{"compound": "Ga3Al3As5Sb", "space_group": "Cm", "system": "-1% biaxial strain in the (001) plane", "method": "DFT (r2SCAN)", "longest Sb bond length in the first coordination shell [angstrom]": 2.594, "strain component in the direction normal to (001) [%]": 0.474}
{"compound": "TaSb2VO10", "space_group": "Amm2", "system": "+2.25% biaxial strain in the (010) plane", "method": "DFT (PBEsol)", "longest Sb bond length in the first coordination shell [angstrom]": 2.030, "strain component in the direction normal to (010) [%]": -0.512}